[r2SCAN] PtCuAl4 (P4/mmm), (201) surface: surface energy = 1.49 J/m²
[r²SCAN+rVV10] Li2MgCl4 (Imma): formation energy = -2.17 eV per atom
[GW (G0W0 from r²SCAN)] ZnGeP2 (P-42c), start: r²SCAN: computed band gap = 1.02 eV; vs experiment: ZnGeP2 (chalcopyrite, I-42d): band gap = 2.2 eV (298 K)
[r²SCAN+rVV10] K4LiMg2GaAs4 (I-42m): magnetic moment = 0.00 μB per atom
[PBEsol] Ni3Al2Si (P-3m1): magnetic moment = 0.00 μB per atom
[r2SCAN] Zr3Mo4Ge2Si2 (Immm): mean energy of a set of vacancies = 2.28 eV
[r2SCAN] CaPtSiO5 (P212121): bulk modulus = 125 GPa
[band alignment (HSE06, as a correction to r²SCAN+rVV10)] CsTl3Mo2O8(0001) surface (P-3m1), against: GaAs (remark: the crystal distorts in a learned potential): barrier for electrons from GaAs by HSE06 at the most stable face = 1.88 eV, barrier for holes from GaAs by HSE06 at the most stable face = 0.73 eV, limiting barrier from GaAs by HSE06 = 0.73 eV
[HSE06] InAlCl4 (P212121): computed least direct gap = 5.08 eV, computed band gap with spin-orbit coupling = 4.95 eV
[r2SCAN] Ir10Pt2Au16Be10Cd2Al5 (I4/m): formation energy = -0.49 eV per atom
[G0W0 from r²SCAN] Li2ZnGeSe4 (I-4), start: r²SCAN: least direct gap by G0W0 from r2SCAN = 3.50 eV, excess of the least direct gap over the band gap by G0W0 from r2SCAN = 0.04 eV; vs experiment: Li2ZnGeSe4 (monoclinic, Pc): band gap = 1.86 eV
[r²SCANh] Ag15CuNbP15N32 (P1): magnetic moment = 0.00 μB per atom
[r²SCAN+rVV10] LiZn2InSeS3 (Pmn21): shear modulus = 23 GPa, Young's modulus = 62 GPa
[AMSET in r²SCAN with spin-orbit coupling] Mg13InTe7Se7 (R3), temperature: 300, carriers: electrons, doping: 19: mobility of electrons at 300 K by AMSET = 24 cm²/(V s), Seebeck coefficient with 10¹⁹ electrons per cm³ at 300 K by AMSET = -213 μV/K, peak power factor with electrons at 300 K by AMSET = 2.3 μW/(cm K²)
[r2SCAN] Tl12Ti5O16 (I-43m): density = 7.13 g/cm³, energy above competing phases = 89 meV/atom, cohesive energy = 4.70 eV/atom
[r2SCAN] Ta3Zn2N2 (P63/mmc): density = 12.71 g/cm³, energy above competing phases = 194 meV/atom, cohesive energy = 5.86 eV/atom, states at Fermi level = 0.44 per eV per atom
[r²SCAN+D4] GaSiTe (R-3m): formation energy = -0.26 eV per atom
[r²SCAN+rVV10] Hg(HF)F2·H2O (C2/m): computed least direct gap = 3.96 eV
[HSE06 with spin-orbit coupling] BaSrSF2 (P3m1): share of Rashba's pattern in the conduction edge's spins in HSE06 = 0.00 %, valley splitting of the valence edge in HSE06 = 0.000 meV, excess of the least direct gap over the band gap with spin-orbit coupling in HSE06 = 0.10 eV
[HSE06] NASICON NaTi2(PO4)3: volume = 12.7 Å³ per atom
[r²SCAN+rVV10] CuTe2O4I (Pca21): magnetic moment = 0.00 μB per atom
[PBEsol] Y2Ru3Si (R-3m): density = 8.36 g/cm³, energy above competing phases = 36 meV/atom, states at Fermi level = 0.93 per eV per atom
[HSE06] La3As5O12 (R3): volume = 16.7 Å³ per atom
[PBEsol] AlSF(101) surface (P42/mmc): ionization energy = 7.02 eV
[r²SCAN+rVV10] SnP2N4(100) surface (Cmm2) (remark: may be polar): surface energy = 1.59 J/m²
[r2SCAN] Y2CO(100) surface (I41/amd) (remark: on (100), with the saddle 0.34 eV below the gas): barrier to splitting gaseous NH3 in r2SCAN = 0.00 eV
[r²SCAN+rVV10] LaBr2Cl (P21/m): shear modulus = 18 GPa, Young's modulus = 46 GPa
[the study of adsorption in HSE06 (starting from r²SCAN's structures)] chalcopyrite BeSiAs2(110) surface, slab: large: adsorption energy of CO by HSE06 = -0.71 eV
[SCAN] Mg2SeS (Pnma): formation energy = -1.50 eV per atom
[r2SCAN] PdPtIn2 (P4/mmm): shear modulus = 28 GPa, Young's modulus = 80 GPa
[r2SCAN] CdHfO3 (R3c): density = 8.82 g/cm³, energy above competing phases = 19 meV/atom, cohesive energy = 5.96 eV/atom
[HSE06] As2Se3 (P-1): computed least direct gap = 2.25 eV, computed band gap with spin-orbit coupling = 1.92 eV; vs experiment: As2Se3 (amorphous): optical gap = 1.8 eV (300 K, optical absorption); As2Se3 (phase not stated): smallest direct gap = 2.0 eV (single crystal, 300 K, optical absorption)